Simulation summary

## monolayer HfS2 on IrO2(110)
r2SCAN+rVV10 with HSE06 band edges results
remark: this method failed a lab check: a barrier's change between two contacts, against spectra
electron barrier: 0.965 eV
hole barrier: 1.09 eV

## monoclinic MoO2 (10-1) on top of trigonal SiO2 (10-10)
r2SCAN+rVV10 with HSE06 band edges results
remark: this method failed a lab check: a barrier's change between two metals on one substrate
electron barrier: 4.01 eV
hole barrier: 3.85 eV

## Ni(001) on GeO2(110) (rutile structure)
r2SCAN+rVV10 with HSE06 band edges results
electron barrier: 1.25 eV

## tetragonal Mo3B2 (201) on top of cubic CuI (110)
r2SCAN+rVV10 with HSE06 band edges results
remark: this method failed a lab check: a barrier's change between two metals on one substrate
electron barrier: 1.24 eV
hole barrier: 1.32 eV

## cubic Ac (100) on top of cubic LiF (100)
r2SCAN+rVV10 with HSE06 band edges results
remark: this method failed a lab check: a barrier's change between two metals on one substrate
electron barrier: 3.91 eV
hole barrier: 7.94 eV

## Ta (110)/CaTiO3 (100) stack
r2SCAN+rVV10 with HSE06 band edges results
electron barrier: 0.0157 eV

## P-3m1 ZrTe2(0001) on P42/mnm ZnSb2O6(100)
r2SCAN+rVV10 with HSE06 band edges results
remark: this method failed a lab check: a barrier's change between two metals on one substrate
electron barrier: -0.279 eV
hole barrier: 3.09 eV

## cubic TiIr3 (100) on top of cubic CdF2 (111), coincidence cell 3
r2SCAN+rVV10 with HSE06 band edges results
remark: this method failed a lab check: a barrier's change between two metals on one substrate
electron barrier: 0.349 eV
hole barrier: 4.88 eV